compound  symmetry  system  theory  surface formation energy [J/m^2]  observed
HfZn3  I4/mmm, No. 139  (101)-oriented surface  r2SCAN meta-GGA  1.56  -
TeO2  Pnma  (001) surface  r2SCAN+D4  0.24  -
Mg2ZnTe3  Cmc21, No. 36  (100)-oriented surface  r2SCAN meta-GGA  0.30  -
SrF2  Amm2  (131) surface  r2SCAN meta-GGA  0.69  SrF2 (fluorite, Fm-3m): surface energy 0.356 J/m² (controlled cleavage)
NbWB2  I41md, No. 109  (105)-oriented surface  r2SCAN meta-GGA  3.20  -
YCoSi2  P21/m, No. 11  (013)-oriented surface  r2SCAN meta-GGA  1.56  -
CrSI  Pmmn  (001) surface  r2SCAN+rVV10  0.13  -
AcBiOS2  P4/nmm  (001) surface  r2SCAN+rVV10  0.29  -
kalininite (zinc thiochromite)  -  (111)-oriented surface  r2SCAN meta-GGA  1.03  -
Zr3RuO  Cmcm  (010) surface  r2SCAN meta-GGA  1.43  -
Hg2SnSiAs4  I-4  (114) surface  r2SCAN+rVV10  0.68  -
LiCdBi  Pnma, No. 62  (210)-oriented surface  r2SCAN+D4  0.40  -